First-principles data

With r2SCAN+SOC, we obtain for ThMn4Al8 [I4/mmm] an anisotropy constant K of -2.76 MJ/m³ and a magnetocrystalline anisotropy energy of -0.90 meV per magnetic atom.
With DFT-r2SCAN, we obtain for Ba6AgAu2N [R3] a bulk modulus of 23 GPa.
With DFT-r2SCAN, we obtain for tetragonal BiGe₂Pd₇ [I4/mmm, #139] a volume-normalized absorption cross section of a small nanosphere in water (400–700 nm) of 18 μm²/μm³ and a volume-normalized absorption cross section of a small nanosphere in water (700–1350 nm) of 5.0 μm²/μm³.
With DFT-r2SCAN, we obtain for TiIrCuZn [I-4m2] an unscreened Drude plasma frequency ħω_p of 2.85 eV, a lowest of the three principal unscreened plasma energies of 2.72 eV, a lowest bulk plasmon energy of 14.71 eV, a solar absorptance of an opaque sample of 43 %, a daylight transmission at 10 nm thickness of 18 % and a hyperbolic spectral bandwidth Δ(ħω) of 0.00 eV.
With DFT-r2SCAN, we obtain for monoclinic As₃Mo₂P [Cm, #8] a PDOS(E_F) of molybdenum 4d orbitals per eV per atom of Mo of 0.49, a PDOS(E_F) of arsenic 4s orbitals per eV per atom of As of 0.023, a PDOS(E_F) of arsenic 4p orbitals per eV per atom of As of 0.11 and a PDOS(E_F) of phosphorus 3p orbitals per eV per atom of P of 0.10.
With DFT-r2SCAN, we obtain for orthorhombic Cs₂Nb₄O₁₁ [Imma, #74] a mean atoms-in-molecules (AIM) basin volume for Cs of 37.5 Å³, a mean atoms-in-molecules (AIM) basin volume for Nb of 9.4 Å³ and a mean atoms-in-molecules (AIM) basin volume for O of 15.3 Å³.
Calculations on rhombohedral Ba₂O₁₂Pt₃Rh [R3̄m, #166] with DFT-r2SCAN yield a PDOS(E_F) of barium 5d orbitals per eV per atom of Ba of 0.040, a PDOS(E_F) of platinum 5d orbitals per eV per atom of Pt of 0.38, a PDOS(E_F) of rhodium 4d orbitals per eV per atom of Rh of 0.28 and a PDOS(E_F) of oxygen 2p orbitals per eV per atom of O of 0.26.
Calculations on monoclinic FrI₆K₅ [C2/m, #12] with r2SCAN shifted to the HSE06 gap+SOC yield a direct absorption edge (α = 1 μm⁻¹) of 4.64 eV, a calculated absorption edge offset above E_g of 0.10 eV, a direct absorption edge (α = 10 μm⁻¹) of 5.54 eV, an absorption coefficient at 589 nm from direct transitions of 0.00 per μm and an ideal solar cell efficiency for a 0.5 μm thick absorber with direct absorption only of 0.0 %.
Calculations on monoclinic GaIn₆Mg₂ [C2/m, #12] with DFT-r2SCAN yield a bulk modulus of 46 GPa.
With r2SCAN+rVV10, we obtain for orthorhombic BiFRb₄ [Cmcm, #63] an energy above hull (E_hull) of 7 meV per atom, a crystal binding energy relative to isolated atoms of 2.41 eV atom⁻¹, a volumetric mass density of 4.15 g cm⁻³ and a formation energy E_f calculated with spin–orbit coupling (SOC) of -1.279 eV atom⁻¹.
Calculations on monoclinic TeZr₅ [C2/m, #12] with DFT-r2SCAN yield a distance between nearest zirconium atoms of 3.05 angstrom and a minimum zirconium–tellurium bond distance d_min of 3.10 angstrom.
With DFT-r2SCAN, we obtain for tetragonal O₄PtSr₂ [I4₁/acd, #142] an effective mass of electrons in the (001) plane of 1.6 mₑ and an electron mass parallel to the c-axis of 32 mₑ.